Simulation summary

crystal; space group; theory; valence-band separation Ev1 − Ev2 [eV]
CsYSeS; P63mc; r²SCAN+rVV10; 0.00
Cl1 Te1; C2/m; r²SCAN+rVV10; 0.33
Br1 Cl2 Cu2 Tl1; P2_1/m; r²SCAN+rVV10; 0.00
C6H16Br2GeP2; C2/c; r²SCAN+rVV10; 0.00
Ag1 Br6 Na2 Rh1; R3; r²SCAN+rVV10; 0.06
CsCuS6; P-1; r²SCAN+rVV10; 0.20
C15H20Cl2N2Ru; P-1; r²SCAN+rVV10; 0.00
Al1 Ca1 H1 Si1; P3m1; r²SCAN; 0.30
C12H15ClO3; P-1; r²SCAN+rVV10; 0.01
Ba3 In1 P3; Cmce; r²SCAN+rVV10; 0.00
C8H24N7Ta; C2/m; r²SCAN+rVV10; 0.00
F1 Ho1 Mo1 O4; P2_1/c; r²SCAN; 0.02
Fr2NbOF5; I4mm; r²SCAN; 0.00
C16H16N4O; P-1; r²SCAN+rVV10; 0.21
Fr3RbTe2O8; P-3m1; r²SCAN; 0.00
Hf2 O12 P2 W1; Pbcn; r²SCAN; 0.00
YOF; Fddd; r²SCAN; 0.00
Ba2 Sb6 Sn3; Pnma; r²SCAN+rVV10; 0.00
ordered SrI1.5Cl0.5; C2/m; r²SCAN+rVV10; 0.10
RhS2 (rhodium disulfide); Pnma; r²SCAN; 0.00
At1 F2 Na1 O2; Cmcm; r²SCAN; 0.00
O6 Rb2 Sr1 Te2; R-3m; r²SCAN; 0.17
Mg1 Sr2 Te3; Pnma; r²SCAN+rVV10; 0.00
tetragonal rubidium hexaiodotellurate; -; r²SCAN+rVV10; 0.00
C10H18O6; P2_1/c; r²SCAN+rVV10; 0.00
BiInS2; R3m; r²SCAN+rVV10; 1.87
Br6 In1 Rb1 Sr1; P-31c; r²SCAN+rVV10; 0.00
β-zinc orthoarsenite; -; r²SCAN; 0.00
LuAgO2; P63/mmc; r²SCAN; 0.00
C20H11Br2NO2; P-1; r²SCAN+rVV10; 0.10
RbBaAlH6; F-43m; r²SCAN; 1.12
C11H12Cl2; P-1; r²SCAN+rVV10; 0.15